First-principles data

HSE06 run on Cu2CdGeSe2Te2 in C2 (remark: doubtful: it includes the strain energy of another functional's geometry) finished: ΔEf = -0.4 eV per atom
WC run on cubic ZrRuRhGa in F-43m finished: ΔEf = -0.8 eV per atom
rMS-RPBEl run on orthorhombic Ti2ZrC3 in Immm finished: ΔEf = -0.9 eV per atom
r²SCAN-L run on hexagonal HfZr5N6 in P-6m2 finished: ΔEf = -1.8 eV per atom
SevenNet-l3i5 (machine-learned potential) run on trigonal Sc3As2S in P-3m1 finished: ΔEf = -1.5 eV per atom
r²SCAN+rVV10 run on ZnGa4As4S in R3m finished: ΔEf = -0.5 eV per atom
HSE06 run on Zr2AuZn in P4/mmm (remark: doubtful: it includes the strain energy of another functional's geometry) finished: ΔEf = -0.3 eV per atom
PBEsol run on tetragonal KCsMg2As2 in P4mm finished: ΔEf = -0.7 eV per atom
PBEsol run on NaIn2GaBr4 in P2/m finished: ΔEf = -0.9 eV per atom
PET-OMat-S (machine-learned potential) run on trigonal Ba2MgS3 in P-3m1 finished: ΔEf = -1.7 eV per atom
r2SCAN run on tetragonal InGa2PBi2 in I-4m2 finished: ΔEf = -0.1 eV per atom
HSE06 run on hexagonal MoNb4N5 in P-6m2 finished: ΔEf = -1.1 eV per atom